Zn_{Al} in wurtzite AlN (space group P63mc, #186) (1 in every 24 substituted) was studied in MACE-MPA-0 (machine-learned potential), where its energy of substitution equals 3.1 eV.
Mg_{Al} in Ga2AlN2As (space group P3m1, #156) (1 in every 4 substituted) was studied in DFT-PBE (remark: doubtful: it includes the strain energy of another functional's geometry), where its energy of substitution equals -0.5 eV.
Within SevenNet-l3i5 (machine-learned potential), Ti_{Ta} in TaNbN2 (space group Imm2, #44) (1 in every 9 substituted) is found to have an energy of substitution of -0.8 eV.
Ge substituting for B (next to 6 B) in B6As (space group R-3m) (1 in 24) was studied in DFT (r2SCAN) (remark: doubtful: it includes the strain energy of another functional's geometry), where its energy of substitution equals 3.2 eV.